otherwise H-covered Si(001)-2×1, reaction GeH4(g) → GeH3* + H* (dissociative adsorption) at neighbouring atoms of two dimers in one row (bare Si and bare Si), 2.36 nm² cell | r²SCAN+rVV10 | zero-point energy correction to the adsorption energy before reaction -0.01 eV | zero-point vibrational contribution to the energy of reaction, with the separated reactants as the zero of energy and the product as the final state 0.05 eV
alpha-cristobalite SiO2 (101) surface, single silanol coverage 4.9 /nm², reaction O-SiH2(NEt2)* + H → O-SiH(NEt2)* + H2 (hydrogen abstraction by a radical; following O-H* + SiH2(NEt2)2 → O-SiH2(NEt2)* + HNEt2; the grafted Si is bonded to one O of the surface), 1.63 nm² simulation cell | r²SCAN+rVV10 | zero-point energy correction to the adsorption energy before reaction 0.03 eV | zero-point energy correction to the reaction energy from the separated reactants to the separated products 0.02 eV